a-InGaZnO₄ obtained at a quenching rate of 3 K ps⁻¹, O atom (bonded to 2 In, 1 Ga and 1 Zn; 2.96 Å from the defect) at an O vacancy (charge +2; the missing O was bonded to 1 In, 1 Ga and 2 Zn; nearest metals Zn at 2.1 Å, Zn at 2.2 Å, Ga at 2.2 Å, In at 2.3 Å and Ga at 2.9 Å) | LAK on r2SCAN geometries (remark: such values missed their lab check; a learned potential made the glass) | ¹⁷O quadrupole coupling C_Q (eQV_zz/h): -2.02 MHz